We ran r2SCAN+rVV10 on a (111)-stacked superlattice of perovskite-structured SrZrO3 and BaZrO3 (1 and 1 cation planes in turn, stress-free, space group Pmn21) (remark: not checked against measurements) and found that its effective CN of Ba atoms is 10.7, its maximum Ba displacement from the ideal position is 0.03 Å, its average Zr bond length is 2.099 Å, its shortest nearest-neighbour bond length at Zr sites is 2.091 Å, its effective CN of Zr atoms is 6 and its maximum Zr displacement from the ideal position is 0.02 Å.